DFT results

- Mo (space group Im-3m), randomly placed Si atoms on Mo sites, 3.0 per 100 lattice sites: PBEsol typical nearest-neighbour Si–Si separation 5.27 Å, typical nearest-neighbor distance from Si to Mo 2.69 Å, typical nearest-neighbour Mo–Mo separation 2.68 Å
- amorphous Mo48Si12C40 (a-Mo48Si12C40), melt-quenched: PBEsol (remark: some light atoms bonded to each other; a learned potential made the glass) typical distance from each Si atom to its closest Si neighbor 2.60 Å, typical distance from Si to its nearest C neighbor 2.05 Å, typical distance from Si to its nearest Mo neighbor 2.49 Å, typical distance from each C atom to its closest C neighbor 2.62 Å, typical distance from C to its nearest Mo neighbor 2.08 Å, typical distance from each Mo atom to its closest Mo neighbor 2.77 Å
- trimolybdenum silicide (space group #223), random distribution of Mo on the Si sublattice, 6.2 per 100 lattice sites, or 25% of the Si sites: PBEsol typical nearest-neighbour Si–Si separation 4.21 Å, typical nearest-neighbor distance from Si to Mo 2.70 Å, typical nearest-neighbour Mo–Mo separation 2.43 Å
- amorphous W5Si3 (a-W5Si3), melt-quenched: PBEsol (remark: a learned potential made the glass) typical distance from each Si atom to its closest Si neighbor 2.54 Å, typical distance from Si to its nearest W neighbor 2.48 Å, typical distance from each W atom to its closest W neighbor 2.66 Å
- Mo2N (space group I41/amd), randomly placed Si atoms on Mo sites, 3.1 per 100 lattice sites, or 5% of the Mo sites: PBEsol (remark: the perfect host distorts too; even the perfect host changes shape in PBEsol, so it may not keep this structure) typical nearest-neighbour Si–Si separation 4.18 Å, typical nearest-neighbor distance from Si to N 1.84 Å, typical nearest-neighbor distance from Si to Mo 2.50 Å, typical nearest-neighbour N–N separation 2.76 Å, typical nearest-neighbor distance from N to Mo 2.08 Å, typical nearest-neighbour Mo–Mo separation 2.74 Å
- dinickel silicide (space group #62), randomly distributed Ni vacancies, 3.1 per 100 lattice sites, or 5% of the Ni sites: PBEsol typical nearest-neighbour Si–Si separation 3.08 Å, typical nearest-neighbor distance from Si to Ni 2.28 Å, typical nearest-neighbour Ni–Ni separation 2.51 Å